Computed values

Calculations on an O atom (neighbours Ga at 1.84 Å (which has 4 O), Ga at 1.93 Å (5 O), Zn at 2.02 Å (4 O); 2.47 Å from the defect) at an O vacancy with one H 2.4 Å away (charge -1; as H on metal; the missing O was bonded to 1 Ga and 2 Zn; the metals nearest to the vacant site are Ga at 1.4 Å, Zn at 1.6 Å, Zn at 1.7 Å, Ga at 3.3 Å and Ga at 3.4 Å) in amorphous Ga-Zn-O with Ga:Zn = 1:1 with HSE06 on r2SCAN geometries (remark: such values missed their lab check; a learned potential made the glass; metals trap two of the electrons) yield an electric quadrupole coupling constant C_Q of the O-17 nucleus of -4.90 MHz and an electric field gradient asymmetry parameter of 0.70.

With DFT-r2SCAN, we obtain for an O atom (bonded to 4 In; 3.43 Å from the defect) at an O vacancy with one H 3.4 Å away (charge -1; as H on metal; the missing O was bonded to 3 In and 1 Zn; the metals nearest to the vacant site are In at 1.7 Å, In at 2.0 Å, In at 2.4 Å, In at 2.5 Å and Zn at 3.7 Å) in amorphous In-Zn-O with In:Zn = 5:1 (remark: such values missed their lab check; a learned potential made the glass; the structure isn't a minimum in HSE06; it may ionize in a larger cell; metals trap two of the electrons, and in HSE06 such forms are almost never as stable as charge +1) an electric quadrupole coupling constant C_Q of the O-17 nucleus of 0.88 MHz and an electric field gradient asymmetry parameter of 0.87.

Calculations on an O atom (bonded to 1 In, 2 Ga and 1 Zn; 3.33 Å from the defect) at interstitial H (charge -1; as H on metal; nearest metals Zn at 1.7 Å, Zn at 1.9 Å, In at 2.3 Å, Ga at 2.4 Å and Zn at 3.1 Å) in amorphous In-Ga-Zn-O (In:Ga:Zn = 5:1:3) with HSE06 on r2SCAN geometries (remark: such values missed their lab check; a learned potential made the glass; usually not the lowest form at this charge) yield an electric quadrupole coupling constant C_Q of the O-17 nucleus of -3.37 MHz.

With LAK on r2SCAN geometries, we obtain for an O atom (bonded to 1 Ga and 3 Zn; 3.85 Å from the defect) at two interstitial H from a split H2 (charge 0; as one H on metal and a hydroxyl; the metals nearest to either H are Zn at 1.7 Å, Zn at 1.7 Å, Zn at 2.3 Å, Ga at 2.4 Å and Ga at 2.6 Å) in low-density amorphous InGaZnO4 (5.53 g/cm³) (remark: such values missed their lab check; a learned potential made the glass) an electric quadrupole coupling constant C_Q of the O-17 nucleus of 1.93 MHz.

With DFT-r2SCAN, we obtain for an O atom (bonded to 4 Zn; 3.16 Å from the defect) at an O vacancy holding one H (charge -1; as H on metal; the missing O was bonded to 2 In and 1 Zn; nearest metals Zn at 1.9 Å, In at 2.1 Å, In at 2.2 Å, Zn at 2.6 Å and Zn at 2.9 Å) in amorphous In-Zn oxide (In:Zn = 1:3) (remark: such values missed their lab check; a learned potential made the glass; it may ionize in a larger cell; metals trap two of the electrons, and in HSE06 such forms are almost never as stable as charge +1; the sign means little, as η is near 1) an electric quadrupole coupling constant C_Q of the O-17 nucleus of 1.98 MHz and an electric field gradient asymmetry parameter of 0.93.

Calculations on an O atom (neighbours Ga at 1.87 Å (which has 4 O), Zn at 1.95 Å (4 O), In at 2.07 Å (4 O); 3.2 Å from the defect) at an O vacancy (charge +2; the missing O was bonded to 1 In and 2 Ga; nearest metals In at 1.9 Å, Ga at 2.2 Å, Ga at 2.7 Å, Ga at 3.4 Å and Ga at 3.5 Å) in amorphous In-Ga-Zn oxide (In:Ga:Zn = 3:2:1) with LAK on r2SCAN geometries (remark: such values missed their lab check; a learned potential made the glass; includes a lasting rearrangement of the glass; the sign means little, as η is near 1) yield an electric quadrupole coupling constant C_Q of the O-17 nucleus of -3.96 MHz and an electric field gradient asymmetry parameter of 1.

Calculations on an O atom (bonded to 3 Ga and 1 Zn; to 3 Ga without the defect; 2.86 Å from the defect) at an O vacancy holding two H (charge 0; as two H on metals; the missing O was bonded to 3 Ga; nearest metals Ga at 1.9 Å, Ga at 2.1 Å, Ga at 2.6 Å, Ga at 3.0 Å and Ga at 3.4 Å) in amorphous Ga-Zn-O with Ga:Zn = 5:1 with LAK on r2SCAN geometries (remark: such values missed their lab check; a learned potential made the glass) yield an electric quadrupole coupling constant C_Q of the O-17 nucleus of -3.35 MHz.

With DFT-r2SCAN, we obtain for an O atom (bonded to 1 Ga and 2 Zn; 3.77 Å from the defect) at an O vacancy holding one H (charge -1; as H on metal; the missing O was bonded to 4 Zn; nearest metals Zn at 1.8 Å, Zn at 1.8 Å, Zn at 2.0 Å, Zn at 2.2 Å and Ga at 3.1 Å) in amorphous Ga-Zn-O with Ga:Zn = 1:2 (remark: such values missed their lab check; a learned potential made the glass; it may ionize in a larger cell; metals trap two of the electrons, and in HSE06 such forms are almost never as stable as charge +1) an electric quadrupole coupling constant C_Q of the O-17 nucleus of 5.01 MHz and an electric field gradient asymmetry parameter of 0.85.

Calculations on an O atom (bonded to 1 In, 1 Ga and 2 Zn; to 1 Ga and 2 Zn without the defect; 2.61 Å from the defect) at two interstitial H from a split H2 (charge 0; as one H on metal and a hydroxyl; the metals nearest to either H are Zn at 1.7 Å, Zn at 1.8 Å, Zn at 2.2 Å, In at 2.6 Å and In at 2.8 Å) in amorphous In-Ga-Zn-O (In:Ga:Zn = 2:1:3) with DFT-r2SCAN (remark: such values missed their lab check; a learned potential made the glass) yield an electric quadrupole coupling constant C_Q of the O-17 nucleus of -1.92 MHz and an electric field gradient asymmetry parameter of 0.89.

Calculations on an O atom (bonded to 4 Zn; 3.08 Å from the defect) at interstitial H (charge -1; as H on metal; nearest metals Zn at 1.6 Å, Ga at 2.2 Å, Ga at 2.6 Å, Ga at 3.0 Å and Zn at 3.1 Å) in amorphous In-Ga-Zn-O (In:Ga:Zn = 1:1:4) with HSE06 on r2SCAN geometries (remark: such values missed their lab check; a learned potential made the glass; usually not the lowest form at this charge; includes a lasting rearrangement of the glass) yield an electric quadrupole coupling constant C_Q of the O-17 nucleus of -2.42 MHz.

Calculations on an O atom (bonded to 3 In and 1 Ga at 1.95 to 2.30 Å) in amorphous In-Ga oxide (In:Ga = 2:1) (defect-free, quenched sample 4) with DFT-r2SCAN (remark: such values missed their lab check; a learned potential made the glass) yield an electric quadrupole coupling constant C_Q of the O-17 nucleus of 2.73 MHz and an electric field gradient asymmetry parameter of 0.39.

With DFT-r2SCAN, we obtain for an O atom (bonded to 3 In and 1 Ga; 2.48 Å from the defect) at interstitial H (charge -1; as H on metal; nearest metals Ga at 1.5 Å, In at 2.0 Å, In at 2.8 Å, Ga at 3.1 Å and In at 3.5 Å) in amorphous In-Ga oxide (In:Ga = 1:1) (remark: such values missed their lab check; a learned potential made the glass; usually not the lowest form at this charge) an electric quadrupole coupling constant C_Q of the O-17 nucleus of -2.52 MHz and an electric field gradient asymmetry parameter of 0.85.